Simulation summary

KNaFeCl4 (P2_1, monoclinic)
functional: r2SCAN+U+rVV10
atomic volume: 25.7 Å³/atom

Mg14MnCrO16 (Pmmm, orthorhombic)
functional: HSE06
calculated E_gap: 2.59 eV

Sr2Au3P (Fmmm, orthorhombic)
functional: r²SCAN
density of electronic states at εF: 0.35 per eV per atom

Cu12Ga3Ge (P4/mmm, tetragonal)
functional: r²SCAN
hyperbolic bandwidth: 0.00 eV
average imaginary part of the interband relative permittivity (800–2500 nm): 23

PbNi3(P2O7)2 (P2_1/c, monoclinic)
functional: r2SCAN+U
Pb 6s orbital occupancy per atom: 1.9
occupied Pb 6s band centre relative to the VBM: -4.92 eV
Pb 6p orbital occupancy per atom: 0.8
occupied Pb 6p band centre relative to the VBM: -3.76 eV
Ni 3d orbital occupancy per atom: 8.2
occupied Ni 3d band centre relative to the VBM: -2.35 eV

Ta5Ge3 (I4/mcm, tetragonal)
functional: r²SCAN
average imaginary part of the interband relative permittivity (800–2500 nm): 37

La5PtAg2 (Pbam, orthorhombic)
functional: r²SCAN
imaginary part of the interband dielectric function at 3 eV: 7.4
imaginary part of the interband dielectric function at 5 eV: 6.4

Ba6AsS3Cl2 (C2/m, monoclinic)
functional: r2SCAN+rVV10
formation energy per atom: -2.30 eV per atom

C6H11ClNO2Rh (P-1, triclinic)
functional: r2SCAN+rVV10
splitting of the top two valence bands: 0.11 eV

Ra2CdNpO6 (Fm-3m)
functional: r²SCAN
me* (DOS): 18 m₀
NC (300 K): 2e+21 cm⁻³
E(next same-spin CB) − E(lowest CB): 0.00 eV
hole density-of-states effective mass: 31 m₀
VB effective density of states at 300 K: 4.3e+21 cm⁻³
ΔE to next VB (same spin): 0.26 eV

Mg3Pd2Cu (Cmmm, orthorhombic)
functional: r²SCAN
atomic volume: 15.6 Å³/atom

Ti5NbAl2 (I4/mmm, tetragonal)
functional: r²SCAN
density of electronic states at εF: 0.70 per eV per atom

Ti4ZnInC2 (P-6m2, hexagonal)
functional: r²SCAN
imaginary part of the interband dielectric function at 3 eV: 14
imaginary part of the interband dielectric function at 5 eV: 11

KScCrBr6 (C2/c, monoclinic)
functional: r2SCAN+U+rVV10
total magnetic moment per atom: 0.44 Bohr magnetons per atom

BaAg2Al3 (P6/mmm)
functional: r²SCAN
hyperbolic bandwidth: 0.00 eV
average imaginary part of the interband relative permittivity (800–2500 nm): 28

BaSnAs2 (I4/mcm)
functional: r2SCAN+rVV10
onset of interband transitions: 1.51 eV
solar energy absorption of an opaque layer: 62 %
daylight transmittance of a 10 nm film: 31 %
hyperbolic bandwidth: 0.00 eV
average imaginary part of the interband relative permittivity (800–2500 nm): 0.21